Within HSE03, the (111) surface of Cu2O (Pn-3m) (4.9 Å film) is found to have a calculated smallest direct gap of 1.794 eV. In the lab, bulk Cu2O (Pn-3m) shows a band gap of 2.1 eV (direct).

Within PET-OMat-S (machine-learned potential), a (100) slab of monoclinic Ge2NbSi2Ti (C2) (8.6 Å film) is found to have a surface energy of 1.58 J/m2.

Within PBE0@PBE, a (001) slab of B1 silver chloride (21.8 Å film) is found to have a calculated band gap of 3.17 eV. Experimentally, bulk AgCl (Fm-3m) has a band gap of 3.25 eV (indirect).

rhombohedral GeMg2O6Ti (R3) was studied in SevenNet-l3i5 (machine-learned potential), where its volume equals 10.3 Å³/atom.

Within rev-vdW-DF2, the (11-20) surface of PdNiSi4 (R-3m) (5.9 Å film) (remark: doubtful: it includes the strain energy of another functional's geometry) is found to have a surface energy of 1.21 J/m2.

Within PBE+D3(BJ), a 2D sheet of orthorhombic ScTe10V (Amm2) (2 layers) (remark: doubtful) is found to have a density of states within about 0.2 eV of the Fermi level of 0.439 states/eV per atom and a spin polarisation near the Fermi level of 12.65 %.

A neutral Ga vacancy in trigonal AlAs3BGa (P3m1) (24-atom cell, from the pure elements) was studied in optB88-vdW (remark: doubtful: it includes the strain energy of another functional's geometry), where its formation energy equals 2.25 eV.

Within DFT-PBE, trigonal CMoNTa (P3m1) is found to have a density of states within about 0.2 eV of the Fermi level of 0.277 states/eV per atom and a mean Fermi velocity of 3.595 10⁵ m/s.

trigonal CHfMo (P3m1) was studied in PET-OMat-S (machine-learned potential), where its volume equals 14.2 Å³/atom.

rhombohedral AsCd2Cl (R3m) was studied in DFT-PBEsol, where its volume equals 28.6 Å³/atom.

Within PBE+D3(BJ), monoclinic ordered WReS2Te1.5Se0.5 (Pm) is found to have a density of states within about 0.4 eV of the Fermi level of 0.434 states/eV per atom, a spin polarisation near the Fermi level of 3.95 % and a largest spin moment on one atom of 0.256 μB.

Within r2SCAN+D3(BJ), NbWS2Se2 (Pm) is found to have a mean distance from W to its 6 nearest neighbours of 2.479 Å.

The (110) surface of FeCoPd2 (Pmmm) (6.6 Å film) was studied in DFT-PBE, where its density of states within about 0.2 eV of the Fermi level equals 0.993 states/eV per atom, its spin polarisation near the Fermi level equals -77.65 % and its largest spin moment on one atom equals 3.155 μB.

SiGeN2O (P21) was studied in DFT-PBEsol, where its formation energy equals -1.17 eV/atom.

Within DFT-r2SCAN, a (11-20) slab of rhombohedral ordered HgS0.6Te0.4 (R3m) (8.8 Å film) is found to have an ionization potential of 5.45 eV.

Within DFT-r2SCAN, rhombohedral LaNaTe2 (R-3m) is found to have a formation energy of -1.68 eV/atom.